Simulation summary

tetragonal SbGaO2Se (#99), (001) plane strained biaxially by +1.5% by PBEsol => median energy of optical transitions 4.134 eV, strain energy per atom 5.106 meV atom⁻¹, mean in-plane normal stress in the tension-positive convention 3.376 GPa
Al5P2As3 (I-4m2), at 4 GPa by HLE17 => median energy of optical transitions 5.475 eV
trigonal YLuLa2O6 (#164) by r2SCAN => median energy of optical transitions 8.568 eV
Ca3Sn2GeF18 (R32) by PBEsol => median energy of optical transitions 12.62 eV
tetragonal KAlSe2 (#140) by PBEsol => median energy of optical transitions 5.805 eV
SnGe2SiTe8 (P-4) by r2SCAN (remark: doubtful: it relaxed to a cell whose proportions differ from the given one's by over 8%) => median energy of optical transitions 3.813 eV
tetragonal Sr2AlTaO6 (#123), P4/mmm ordering, 67% unlike pairs by r2SCAN => median energy of optical transitions 9.389 eV, energy per atom referenced to the Fm-3m atomic arrangement 50.28 meV atom⁻¹
Li3TaO4 (I-43m) by r2SCAN (remark: doubtful: the cell isn't fully relaxed) => median energy of optical transitions 9.764 eV
Sr2GeO4 (I4/mmm) by LAK => median energy of optical transitions 10.36 eV
K2NiF4-type Ba2ZrO4, +3% uniaxial deformation along [001], cell otherwise fixed by OFR2 => median energy of optical transitions 7.939 eV, strain energy per atom 8.089 meV atom⁻¹, σ (uniaxial, tension positive) 5.214 GPa
cinnabar-type HgSe, +2.4% [11-20]/[1-100] shear strain by G0W0+BSE => median energy of optical transitions 3.986 eV
β-AgGaO2, (100) plane strained biaxially by -0.5% by PBEsol => median energy of optical transitions 3.861 eV, strain energy per atom 0.365 meV atom⁻¹, mean in-plane normal stress in the tension-positive convention -0.745 GPa
monoclinic C6H4N2O4 (#14) by vdW-DF2 => median energy of optical transitions 5.130 eV
tetragonal Ba2Li2STeF2 (#99) by r2SCAN+rVV10 => median energy of optical transitions 6.567 eV
monoclinic ZnHg2S3 (#9) by PBEsol => median energy of optical transitions 3.571 eV
tetragonal CsTlSe (#129) by LDA => median energy of optical transitions 3.598 eV